Computed values

With r²SCAN, we obtain for a Hg_Si center in beta-trisilicon tetranitride (in its lowest form at each charge) (remark: not checked against measurements) a relaxation volume (charge state -1, electron reservoir at the VBM) of 15.8 Å3 and a ΔV_rel (q = -1, EF = EC) of 13.5 Å3. With r²SCAN, we obtain for the C_Si-F_C associate in 4H-carborundum (in its lowest form at each charge) (remark: not checked against measurements) a relaxation volume (charge state +2, electron reservoir at the VBM) of -3.6 Å3, a ΔV_rel (q = +2, EF = EC) of -2.8 Å3, a strain derivative of the defect formation energy, dE_f/dε, for biaxial tension in the (001) plane, q = +2, EF at the VBM of -10 meV/%, a lowest slope of formation energy vs. tensile strain among defect orientations, uniaxial stress along [100], charge +2, Fermi level at the valence band maximum of -56 meV/% and a maximum strain derivative of the defect formation energy over orientations, uniaxial tension along [100], charge state +2, Fermi level at the VBM of 101 meV/%. With DD-r²SCAN, we obtain for C on O's site next to Si on Hf's site in HfO2 [Pca21] (in its lowest form at each charge) (remark: not checked against measurements) a relaxation volume (charge state -2, electron reservoir at the VBM) of 4.7 Å3, a ΔV_rel (q = -2, EF = EC) of 1.1 Å3, a strain derivative of the defect formation energy, dE_f/dε, for biaxial tension in the (001) plane, q = -2, EF at the VBM of -38 meV/% and a linear coefficient of E_f(ε) for uniaxial stress in the [100] direction, ε > 0 in tension, charge state -2, εF at the VBM of 57 meV/%. Calculations on the Al_Si-Li_i associate in Si (elemental silicon) (in its lowest form at each charge) with HSE yield a relaxation volume ΔV_rel of the 0 charge state of 10.6 Å3, a biaxial strain coefficient of the formation energy, (001) plane, tensile strain positive, charge state q = 0 of -82 meV/%, a strain sensitivity of the defect formation energy under [110] uniaxial tensile stress, signed minimum over orientations (q = 0) of -44 meV/% and a dE_f/dε for uniaxial stress ∥ [110] (ε > 0 in tension, q = 0, max. over orientations) of -32 meV/%. With HSE, we obtain for the Cu_Zn-H_i associate in ZnO (zinc monoxide) (in its lowest form at each charge) (remark: not checked against measurements) a relaxation volume ΔV_rel of the 0 charge state of 6.8 Å3, a biaxial strain coefficient of the formation energy, (001) plane, tensile strain positive, charge state q = 0 of -107 meV/%, a strain sensitivity of the defect formation energy under [100] uniaxial tensile stress, signed minimum over orientations (q = 0) of -34 meV/% and a dE_f/dε for uniaxial stress ∥ [100] (ε > 0 in tension, q = 0, max. over orientations) of -22 meV/%. With RPBE, we obtain for a P_Co center in B20 cobalt monosilicide [No. 198] (remark: not checked against measurements) a defect relaxation volume of 8.1 Å3, a minimum dE_f/dε over defect orientations for biaxial tensile strain in the (001) plane of -196 meV/%, a maximum dE_f/dε over defect orientations for biaxial tensile strain in the (001) plane of -74 meV/%, a strain sensitivity of the defect formation energy under [100] uniaxial tensile stress, signed minimum over orientations of -83 meV/% and a maximum ∂E_form/∂ε over orientations, uniaxial tension along [100] with lateral relaxation of 5 meV/%. With HSE, we obtain for interstitial Sb in wurtzite AlN [P63mc] (in the lowest form on its migration path) (remark: depends on the cell's size; a rival form or path lies close; not checked against measurements) a relaxation volume (charge state -1, electron reservoir at the VBM) of 28.9 Å3 and a ΔV_rel (q = -1, EF = EC) of 21.9 Å3. With DD-r²SCAN, we obtain for the N_O-V_O associate in corundum (aluminum(III) oxide) (in the lowest form on its migration path) (remark: a rival form or path lies close; not checked against measurements) a relaxation volume (charge state -1, electron reservoir at the VBM) of 1.8 Å3 and a ΔV_rel (q = -1, EF = EC) of -6.3 Å3.